Calculated properties

formula  system  functional  remark  result
bare Cu(111) versus β-Si3N4(0001) with 6.0 OH and 6.0 NH per nm²  initial uptake of bis(cyclopentadienyl)dimethylhafnium with no inhibitor, P_prec = 10 Pa  transition-state theory on optB88-vdW//r2SCAN+rVV10 (no better than guessing on published processes)  r2SCAN+rVV10 missed its lab check on sticking probabilities; first steps on ideal surfaces, not a film's selectivity; the limits are for a further step that takes 1 s or no time; the slab has a lower form; this approach missed its lab check on selectivity; uptake on Cu(111) may be too high  lower bound on log10 of the Cu(111):hydroxylated Si3N4 uptake-rate ratio at 150 °C -10.7; lower bound on log10 of the Cu(111):hydroxylated Si3N4 uptake-rate ratio at 250 °C -8.9; lower bound on log10 of the Cu(111):hydroxylated Si3N4 uptake-rate ratio at 350 °C -7.5; upper bound on log10 of the Cu(111):hydroxylated Si3N4 uptake-rate ratio at 150 °C -4.9; upper bound on log10 of the Cu(111):hydroxylated Si3N4 uptake-rate ratio at 250 °C -4.0; upper bound on log10 of the Cu(111):hydroxylated Si3N4 uptake-rate ratio at 350 °C -3.4
single Pt atom on suspended pristine single-layer 1H-MoS2, 2% biaxial tension applied  adsorption configuration, supercell of 81 atoms excluding the adatom  r2SCAN+rVV10  -  highest occupied eigenvalue aligned to the electrostatic vacuum potential on the atom's side -5.76 eV; energy of the lowest unoccupied state referenced to the atom-side vacuum level -4.57 eV
gas-phase dissociative ionization e⁻ + BBr3(OMe2) → BBr3 + Me2O⁺ + 2 e⁻  -  CCSD(T)//ωB97X-D3(BJ)  not checked against measurements  Eth (thermochemical, 0 K) 10.55 eV
sinoite (Si2N2O)  point defect V_{O}, net magnetization 1 μB (q = -1), 0 μB (q = -2)  DFT-r2SCAN  a lower electronic state was found; such barriers missed their lab check, and real ones can be far lower  classical electron capture barrier at charge -1 from the configuration coordinate diagram 0.33 eV; Marcus barrier for conduction-band electron capture by the -1 charge state 0.31 eV
bare wurtzite ZnO(10-10)  ordered monolayer of the thiol C12H26S (R-SH → RS* + H*, R = dodecyl, H* on a surface anion), coverage 2.98 molecules nm⁻², 1 per surface cell  rev-vdW-DF2  this kind of calculation missed its lab check; such changes were mostly too negative  vacuum level shift ΔE_vac on coating, excluding band bending -1.19 eV
adlayer of Cp on Ni/Si-terminated NiSi(010) (axes b < a < c)  cell cross-section 1.73 nm^2  rev-vdW-DF2  -  eΦ at an adsorbate coverage of 4.0 per nm² 3.91 eV; average Bader charge per adsorbate at a coverage of 4.0 nm⁻² -1.10 e
hydroxyl-terminated α-Al2O3(0001) at a bridging OH coverage of 15.3 nm⁻²  Cl atom (bonded to Al; accepting 2 H bonds from O; one of 3 alike) of intact adsorbed AlCl3, surface coverage 0.73 nm⁻²  PBEsol ΔSCF on r2SCAN+rVV10 geometries  not checked against measurements  Cl 2p3/2 core-electron binding energy shift (ΔCEBE) relative to Cl bound to Al in an isolated AlCl3 molecule -2.70 eV
solid BF3  molecular crystal, space group P-1, 8 formula units per primitive cell  rev-vdW-DF2  -  B-F bond length (avg.) 1.329 Å; closest intermolecular F···B contact 2.61 Å; closest approach of boron atoms in different molecules 3.65 Å; closest approach of fluorine atoms in different molecules 2.85 Å
reaction AlH(N(CH3)2)2* → Al(N(CH3)2)2* + H* on Al-terminated RuAl(100)  -  rev-vdW-DF2  -  TS Al···H distance (bond cleavage) 3.42 Å; abs(ν_imag) at the TS, rigid slab 232 cm^-1; total net Bader charge of the adsorbed species in the TS geometry -0.99 e; ZPE difference between transition state and initial state -0.10 eV
C at the Cu(111)/Ru(0001) coincidence interface  substituting for Cu on the interface plane, one solute atom per 0.72 nm², matched at 13:12 surface cells, rotated by 16.1°, Ru strained by -2.7% and -2.7%  DFT-r2SCAN  not checked against measurements; an idealized interface, with no sites tried inside the Ru; the solute relaxes over 1 Å off that site  solute segregation energy, referenced to an interstitial site in bulk Cu (negative values favour segregation) -1.22 eV
Si(100)-(2×1) bearing one H and one OH per dimer, with the OH groups lined up along one side of the row  etch step (*Si)2(*SiH)Si(OH) + H2O(g) + H2O(g) → (*Si)(*SiH)Si(OH)2 + *SiH + H2O(g) (H2O breaking the Si-Si back bond, with a second H2O as the proton's relay), 1.18 nm^2 surface supercell  HSE06-D3(BJ)//r2SCAN+rVV10  not checked against measurements  ΔEco-ads of the two molecules prior to reaction (negative means binding) -1.29 eV; overall reaction energy, separated reactants to separated products -0.26 eV; reaction energy ΔE = E(separated products) − E(separated reactants), best site found -0.40 eV; final-state energy before desorption, relative to the separated reactants -0.76 eV
amorphous TiO2 with 4.1 OH per nm²  reaction OH* + AcOH → OAc* + H2O (AcOH = acetic acid), 1.46 nm² cell  ωB97M-V//r2SCAN+rVV10  r2SCAN+rVV10 missed its lab check on barriers; one patch of a glass that a learned potential made  activation energy from the adsorbed state 0.27 eV; apparent activation energy relative to the separated reactants -1.01 eV
InGaZnO4 (amorphous, quench rate = 3 K/ps)  Ga atom (bonded to 4 O at 1.81 to 1.92 Å), undefected host, quenched structure no. 1  LAK on r2SCAN geometries  such values missed their lab check; a learned potential made the glass; the sign means little, as η is near 1  nuclear quadrupole coupling constant C_Q of ⁷¹Ga 14.1 MHz
Cl adsorbed on clean cubic TaN(100), coverage 15.6 nm⁻²  0.77 nm^2 surface supercell  r2SCAN+rVV10  a rebuilt layer, which a real surface needn't reach; r2SCAN+rVV10's magnetism here may be an artefact; the slab may be too thin; the starting surface has a lower form  average Bader charge before modification on lifted surface Ta bonded to 1 added Cl 1.65 e; mean net Bader charge after modification, lifted surface Ta atoms bonded to 1 added Cl atoms 2.15 e; avg. Ta–N backbond length, pre-modification (only bonds left intact, raised surface Ta with 1 added Cl attached) 2.233 Å; mean intact Ta–N back-bond length after modification for a raised surface Ta atom bound to 1 added Cl 2.208 Å
rutile TiO2 with 2 Ti replaced by Al and 1 oxygen vacancy in a supercell of 16 formula units  lowest-energy config. found, (110) film strained to match IrO2, s.g. Cm, ideal rutile axes a ≤ b  r2SCAN+rVV10  not checked against measurements; the rutile cell can't hold a distortion that may lower it; for one orientation of the dopants; the cell is polar, so this may be a frozen ferroelectric's response; undoped rutile TiO2 comes out much too soft; includes local shifts around the defects  ionic contribution to the polarization based on formal charges 27.7 μC cm⁻²
surface reaction AlH(N(CH3)3)(ads) → Al(N(CH3)3)(ads) + H(ads) on Ru(0001)  -  optB88-vdW//rev-vdW-DF2  the same calculation in rev-vdW-DF2 missed its lab check  activation energy from the adsorbed reactant 0.10 eV
reaction Rh(CH2CHCH2)(CO)2(g) + 5/2 chd(g) → Rh(s) + 5/2 C6H6(g) + CH3CHCH2(g) + 2 CO(g) + 2 H2(g)  chd: 1,3-cyclohexadiene  optB88-vdW//rev-vdW-DF2  this method missed its lab check, putting depositions too far uphill  electronic reaction energy ΔEr 0.06 eV; ΔG at 200 °C with each gas at 1 bar -2.84 eV; ΔG at 300 °C with each gas at 1 bar -3.34 eV; ΔG at 400 °C with each gas at 1 bar -3.85 eV
brookite (TiO2)_16 containing 1 substitutional Sn at Ti positions  sp. gr. P1, zero external stress  HSE06 on r2SCAN+rVV10 geometries  not checked against measurements; the brookite cell's phonons weren't tested  calculated energy band gap 3.98 eV
a-InGaZnO (In:Ga:Zn = 3:1:1)  Ga atom (bonded to 4 O; to 5 O without the defect; 3.86 Å from the defect) at interstitial H (charge +1; as a hydroxyl; nearest metals Ga at 2.6 Å, In at 2.6 Å, In at 2.6 Å, In at 3.0 Å and Zn at 3.2 Å)  HSE06 on r2SCAN geometries  such values missed their lab check; a learned potential made the glass  nuclear quadrupole coupling constant C_Q of ⁷¹Ga 8.5 MHz
the reaction SiH2Cl2* → SiH2Cl* + Cl* on Si/Ti-terminated C54-TiSi2(131) (axes a < b < c)  -  rev-vdW-DF2  not checked against measurements  surface reaction energy ΔE, each adsorbate in its own cell -1.15 eV
gas-phase reaction PMe2Ph → PMe2 + Ph  -  a collision-limit estimate on ωB97M(2)//PBE0-D3(BJ)  not checked against measurements  log10 k∞ (s⁻¹), upper bound, 200 °C -20.5; log10 k∞ (s⁻¹), upper bound, 300 °C -13.5; log10 k∞ (s⁻¹), upper bound, 400 °C -8.7
gas-phase dissociative ionization e⁻ + B(OMe) → B⁺ + OCH3 + 2 e⁻  -  ωB97M-V//ωB97X-D3(BJ)  not checked against measurements  Eth (thermochemical, 0 K) 14.56 eV
near-interface oxygen vacancy in a-SiO2/a-InGaZnO4  depth in a-InGaZnO4 = 2.2 Å, relative to interface 2  TASK  one site in one model; one charge is only metastable; the glass itself may hold the carrier; the defect moves or rebonds away from this site; an unsure charge correction; a lower structure may be missing; the same calculation in HSE06 missed its lab check  +2/+1 CTL referenced to the VBM of amorphous InGaZnO4 2.73 eV
gaseous IrCp(OH2)⁺  doublet, cation of: aqua(cyclopentadienyl)iridium  ωB97X-D3(BJ)  -  zero-point vibrational energy (ZPVE) 2.989 eV
splitting of CCHCC(C)O* into co-products CCHC* and CCO* on the (211) face of iridium  -  optB88-vdW//rev-vdW-DF2  not checked against measurements  surface reaction energy ΔE, each adsorbate in its own cell -0.29 eV
decomposition of surface-bound CH2CHCHCHCHCHCC to surface-bound CHCHCHCHCHCHCC and hydrogen adatom on Cu(111)  -  RPBE//rev-vdW-DF2  not checked against measurements  surface reaction energy ΔE, each adsorbate in its own cell 1.07 eV
bond scission of adsorbed CH2CN that gives CH2* and CN* on the Si-terminated (111) surface of NiSi2  -  optB88-vdW//rev-vdW-DF2  the same calculation in rev-vdW-DF2 missed its lab check  activation energy from the adsorbed reactant 1.66 eV
HfO2/nitrided SiO2 on Si(001)  N atom (bonded to 2 Si at 1.67 to 1.74 Å and 1 Hf at 2.22 Å; 0.1 Å into the amorphous HfO2 from the SiO2/HfO2 interface nearest the channel's lower face) in a stack  HSE06 ΔSCF  atoms' shifts narrowly missed their lab check; one small model of the interface  E_VBM(Si) − ECL(N 1s), calibrated to one experimental line 396.61 eV
non-polar Pbcn phase of HfO2 with 6.25% of the cations replaced by La and 6.25% by Nb  unstressed, disorder represented by a single Hf28La2Nb2O64 quasirandom cell  r2SCAN+rVV10  not checked against measurements  calculated energy band gap (counting any defect levels) 3.95 eV
electron-impact fragmentation of SiCl3I gas into the cation SiCl2I⁺ and the atomic anion Cl⁻  -  r2SCAN-D4//ωB97X-D3(BJ)  not checked against measurements  Eth (thermochemical, 0 K) 8.54 eV
aluminum-doped tetragonal HfO2 (space group P42/nmc) with Al on 6.25% of its cation sites and compensating vacancies on 1.56% of its O sites  on a (111) polar-phase template at -2% epitaxial strain, in its own energetically favored orientation, one Hf30Al2O63 quasirandom configuration  r2SCAN+rVV10  this method missed its lab check; the polar phase is strongly distorted; the tetragonal cell is distorted, and is tetragonal only on average  energy relative to the polar orthorhombic Pca2_1 film 2.1 meV per formula unit
gas-phase dissociation GaMe2(OtBu) → GaMe(OtBu) + CH3  -  PBE0-D3(BJ)//ωB97X-D3(BJ)  not checked against measurements  BDE at 0 K 3.04 eV